With G0W0@HSE06 with spin-orbit coupling, we obtain for BaNiO3-type ZrBaSe₃ an inversion energy by G0W0 (negative if inverted) of 0.25 eV and a margin of the class by G0W0 of 0.25 eV. With G0W0@HSE06 with spin-orbit coupling, we obtain for Ir₃Ge₇ in Im3̄m, No. 229 an inversion energy by G0W0 (negative if inverted) of 0.00 eV and a margin of the class by G0W0 of 0.00 eV. With G0W0@HSE06 with spin-orbit coupling, we obtain for FeNiP6 in C2/m an inversion energy by G0W0 (negative if inverted) of 0.05 eV and a margin of the class by G0W0 of 0.05 eV.